Simulation summary

According to r²SCAN+D3(BJ)-ATM, cadmium-site vanadium (site 3 of 4) in Hg3Cd4Te7 [C2] (1 in 8) has a net spin magnetisation per cell of 2.944 μB and a highest spin moment of any atom of 2.606 μB.
According to DFT (PBEsol), a neutral bismuth vacancy defect (VBi) in Bi2Sr2O5 [P21/c] (36-atom cell) has a net spin magnetisation per cell of 1 μB and a highest spin moment of any atom of 0.692 μB.